r2SCAN-D4/SMD//B3LYP-D4 predicts that H₂O₂/HCl oxidation of the Ge-H bond in the germanium cluster model GeH₂(GeH₃)-H, in water (3 extra waters included explicitly, relative to the preassociated etchant at 1 M, single-step oxidation path) (remark: this method missed its lab check; B3LYP-D4 and ωB97M-V disagree, so the saddle may be misplaced; ωB97M-V's barriers for Ge and SiGe are far above those from measured etch rates) has a ΔG‡(25 °C, largest rise from reactants or any earlier minimum) of 75.7 kJ/mol and a log10 of the per-bond transition state theory rate in s⁻¹ at 25 °C with 1 M preformed etchant complex of -0.5.
HISS predicts that V_O with added N near the a-HfO₂/a-InGaZn₄O₇ interface (0.2 Å into the a-HfO₂ from interface 1) (remark: one site in one model; the passivant doesn't stay bonded at the defect; a nearby site is lower; a lower state of another sort isn't counted; includes a wider rearrangement of the stack; the same calculation in HSE06 missed its lab check) has a (+5/+4) charge transition level above the VBM of amorphous InGaZn₄O₇ of 2.14 eV and a (+5/+2) charge transition level above the VBM of amorphous InGaZn₄O₇ of 2.37 eV.